{"formula": "monoclinic hafnium oxide", "sg": "P21/c", "case": "nitrogen–tin defect pair (N_O–Sn_Hf), charge -1, on the O site with 4 Hf at 2.14 to 2.25 Å, atom: Hf with 6 O at 2.06 to 2.26 Å and 1 N at 2.19 Å, 2.2 Å from the defect", "xc": "PBEsol ΔSCF on r2SCAN geometries", "remark": "such values missed their lab check, which had only other elements; the frozen core may make Hf's shifts 10 to 20% too large", "core-level Hf 4f binding-energy shift (relative to the perfect crystal) [eV]": -0.60}